Calculated properties

1. Zn_6 on TiN(111):NH, with NH in all sites of the next N layer, putative global minimum, unreacted with the surface: r2SCAN+rVV10 (remark: this method missed its lab check; an idealized termination) island binding energy per atom with respect to well-separated adatoms (> 0 if bound) 0.42 eV, adatom detachment energy (one atom, final state an isolated adatom) 0.37 eV, E_f/atom, referenced to the bulk metal 1.05 eV, cluster binding energy per atom with respect to atoms in vacuum (> 0 if bound) 0.63 eV